According to PBE, sphalerite-type CdTe has a bulk modulus B_0 of 36 GPa. When CdTe (F-43m) is measured, the bulk modulus is 42 GPa (zincblende).
According to r2SCAN, monoclinic AlIn₃Sc₂N₆ (Pm, no. 6) (-2% [100] uniaxial strain) has a longest N–neighbour distance in the first coordination sphere of 2.383 Å and a mean ε_trans of 0.511 %.